Simulation summary

4H-silicon carbide (P6_3mc, hexagonal), Ru substituting for Si (RuSi), 4H polytype, Si(h) site, q = 0, defect concentration 1×10²⁰ cm⁻³ by HSE06 (partly with r2SCAN force constants) + T-matrix and Boltzmann transport (remark: the same calculation in r2SCAN missed its lab check; from a small supercell, whose images affect the defect strongly) → κ_L (⊥ c, 300 K) 192 W/m-K, κ_L ∥ c at 300 K 167 W/m-K